Task: estimate the MACE-MPA-0+D3(BJ) (machine-learned potential) result for Li2PtH4 (I4/mmm).
Answer: formation energy per atom -0.5 eV atom⁻¹

Task: estimate the SevenNet-l3i5 (machine-learned potential) result for PdSe (P63mc) (remark: doubtful: it relaxed to a cell whose proportions differ from the given one's by over 8%).
Answer: formation energy per atom -0.3 eV atom⁻¹